Computed values

When aqueous-phase [Hf(C<sub>2</sub>H<sub>5</sub>NO<sub>2</sub>)(OH)<sub>4</sub>(H<sub>2</sub>O)] (distorted octahedral, singlet, ligand bound by 1 carboxyl O, protonated at amine N; ligand, in any protonation state: glycinate) is calculated with ωB97M-V/SMD//B3LYP-D4 with no outer waters, the energy of the highest occupied molecular orbital is -10.419 eV, the ε<sub>LUMO</sub> (orbital may be diffuse) is 0.645 eV, the continuum-model energy of solvation is -256.2 kJ mol⁻¹ and the magnitude of the dipole moment is 20.06 D.

When [Co(C<sub>2</sub>H<sub>8</sub>N<sub>2</sub>)<sub>2</sub>(H<sub>2</sub>O)<sub>2</sub>]²⁺(aq) (octahedral, quartet, ligand bound by 4 amine N; ligand, in any protonation state: ethylenediamine) is calculated with ωB97M-V/SMD//B3LYP-D4 with no outer waters, the energy of the highest occupied molecular orbital is -9.052 eV, the ε<sub>LUMO</sub> (orbital may be diffuse) is 0.701 eV, the continuum-model energy of solvation is -788.8 kJ mol⁻¹ and the μ about the COM is 0.08 D.

We ran ωB97M-V/SMD//B3LYP-D4 with no outer waters on [Ga(NO<sub>2</sub>)(H<sub>2</sub>O)<sub>5</sub>]²⁺(aq) (octahedral, singlet, ligand bound by 1 O; ligand, in any protonation state: nitrite) and found that its energy of the highest occupied molecular orbital is -10.164 eV, its ε<sub>LUMO</sub> (orbital may be diffuse) is 0.198 eV, its continuum-model energy of solvation is -1077.5 kJ mol⁻¹ and its μ about the COM is 20.74 D.

When ScF<sub>2</sub>(H<sub>2</sub>O)<sub>4</sub>⁺ (aq) (singlet octahedral complex) is calculated with ωB97M-V/SMD//B3LYP-D4 with no outer waters, the energy of the highest occupied molecular orbital is -12.499 eV, the ε<sub>LUMO</sub> (orbital may be diffuse) is 0.419 eV, the continuum-model energy of solvation is -427.5 kJ mol⁻¹ and the μ about the COM is 16.71 D.

When SO<sub>3</sub>²⁻ dissolved in water (singlet; ligand, in any protonation state: sulfite) is calculated with ωB97M-V/SMD//B3LYP-D4 with no outer waters, the energy of the highest occupied molecular orbital is -7.497 eV, the ε<sub>LUMO</sub> (orbital may be diffuse) is 1.403 eV, the continuum-model energy of solvation is -1006.7 kJ mol⁻¹ and the μ about the COM is 2.82 D.

We ran ωB97M-V/SMD//B3LYP-D4 with no outer waters on [Ru(C<sub>9</sub>H<sub>6</sub>NO)(H<sub>2</sub>O)<sub>4</sub>]²⁺(aq) (octahedral, doublet, ligand bound by 1 phenolic O and 1 ring N; ligand, in any protonation state: 8-hydroxyquinolinate) and found that its energy of the highest occupied molecular orbital is -8.271 eV, its ε<sub>LUMO</sub> (orbital may be diffuse) is -1.327 eV, its continuum-model energy of solvation is -871.5 kJ mol⁻¹ and its μ about the COM is 19.67 D.

When [NbOF<sub>4</sub>(OH)]²⁻ in aqueous solution (singlet octahedral complex) is calculated with ωB97M-V/SMD//B3LYP-D4 with no outer waters, the energy of the highest occupied molecular orbital is -10.673 eV, the ε<sub>LUMO</sub> (orbital may be diffuse) is 0.975 eV, the continuum-model energy of solvation is -858.6 kJ mol⁻¹ and the μ about the COM is 2.08 D.

When aqueous-phase [Ta(C<sub>3</sub>H<sub>4</sub>O<sub>3</sub>)(OH)<sub>3</sub>(H<sub>2</sub>O)] (distorted octahedral, singlet, ligand bound by 1 alcohol O and 1 carboxyl O; ligand, in any protonation state: L-lactate) is calculated with ωB97M-V/SMD//B3LYP-D4 with no outer waters, the energy of the highest occupied molecular orbital is -10.066 eV, the ε<sub>LUMO</sub> (orbital may be diffuse) is 0.707 eV, the continuum-model energy of solvation is -153.0 kJ mol⁻¹ and the magnitude of the dipole moment is 10.22 D.

When [In(C<sub>4</sub>H<sub>4</sub>NO<sub>2</sub>)(H<sub>2</sub>O)<sub>5</sub>]²⁺(aq) (octahedral, singlet, ligand bound by 1 amide N; ligand, in any protonation state: succinimidate) is calculated with ωB97M-V/SMD//B3LYP-D4 with no outer waters, the energy of the highest occupied molecular orbital is -10.528 eV, the ε<sub>LUMO</sub> (orbital may be diffuse) is 0.024 eV, the continuum-model energy of solvation is -930.5 kJ mol⁻¹ and the μ about the COM is 13.58 D.

We ran ωB97M-V/SMD//B3LYP-D4 with no outer waters on [Al(C<sub>2</sub>H<sub>6</sub>O<sub>2</sub>)(H<sub>2</sub>O)<sub>5</sub>]³⁺ dissolved in water (octahedral, singlet, ligand bound by 1 alcohol OH, protonated at alcohol O and coordinated alcohol O; ligand, in any protonation state: ethylene glycol) and found that its energy of the highest occupied molecular orbital is -11.250 eV, its ε<sub>LUMO</sub> (orbital may be diffuse) is 0.267 eV, its continuum-model energy of solvation is -1833.1 kJ mol⁻¹ and its μ about the COM is 6.48 D.

When Ru(C<sub>4</sub>H<sub>5</sub>O<sub>4</sub>)(OH)(H<sub>2</sub>O)<sub>4</sub>⁺ (aq) (octahedral, doublet, ligand bound by 1 carboxyl O, protonated at carboxyl O; ligand, in any protonation state: succinate) is calculated with ωB97M-V/SMD//B3LYP-D4 with no outer waters, the energy of the highest occupied molecular orbital is -9.133 eV, the ε<sub>LUMO</sub> (orbital may be diffuse) is -0.507 eV, the continuum-model energy of solvation is -328.3 kJ mol⁻¹ and the μ about the COM is 8.33 D.

We ran ωB97M-V/SMD//B3LYP-D4 with no outer waters on Sb(C<sub>4</sub>H<sub>3</sub>O<sub>6</sub>)(OH)⁻ (aq) (distorted trigonal pyramidal, singlet, ligand bound by 1 alcohol O and 1 carboxyl O, protonated at alcohol O; ligand, in any protonation state: L-tartrate) and found that its energy of the highest occupied molecular orbital is -9.736 eV, its ε<sub>LUMO</sub> (orbital may be diffuse) is 0.393 eV, its continuum-model energy of solvation is -330.9 kJ mol⁻¹ and its μ about the COM is 18.30 D.

We ran ωB97M-V/SMD//B3LYP-D4 with no outer waters on Fe(OH)<sub>3</sub>(H<sub>2</sub>O)⁻ (aq) (distorted tetrahedral, quintet) and found that its energy of the highest occupied molecular orbital is -7.479 eV, its ε<sub>LUMO</sub> (orbital may be diffuse) is 0.735 eV, its continuum-model energy of solvation is -354.0 kJ mol⁻¹ and its μ about the COM is 7.06 D.

We ran ωB97M-V/SMD//B3LYP-D4 with no outer waters on aqueous-phase [Ta(C<sub>4</sub>H<sub>2</sub>O<sub>4</sub>)(OH)<sub>3</sub>(H<sub>2</sub>O)] (octahedral, singlet, ligand bound by 2 carboxyl O; ligand, in any protonation state: maleate) and found that its energy of the highest occupied molecular orbital is -10.323 eV, its ε<sub>LUMO</sub> (orbital may be diffuse) is 0.000 eV, its continuum-model energy of solvation is -169.4 kJ mol⁻¹ and its magnitude of the dipole moment is 12.59 D.

We ran ωB97M-V/SMD//B3LYP-D4 with no outer waters on MoO<sub>2</sub>F<sub>2</sub>(OH)⁻ (aq) (distorted trigonal bipyramidal, singlet) and found that its energy of the highest occupied molecular orbital is -10.953 eV, its ε<sub>LUMO</sub> (orbital may be diffuse) is -0.016 eV, its continuum-model energy of solvation is -245.5 kJ mol⁻¹ and its μ about the COM is 2.92 D.

When aqueous-phase [MoO<sub>2</sub>(C<sub>3</sub>H<sub>3</sub>O<sub>4</sub>)<sub>2</sub>(H<sub>2</sub>O)] (distorted octahedral, singlet, ligand bound by 3 carboxyl O, protonated at carboxyl O ×2; ligand, in any protonation state: malonate) is calculated with ωB97M-V/SMD//B3LYP-D4 with no outer waters, the energy of the highest occupied molecular orbital is -10.858 eV, the ε<sub>LUMO</sub> (orbital may be diffuse) is -0.598 eV, the continuum-model energy of solvation is -148.8 kJ mol⁻¹ and the magnitude of the dipole moment is 13.62 D.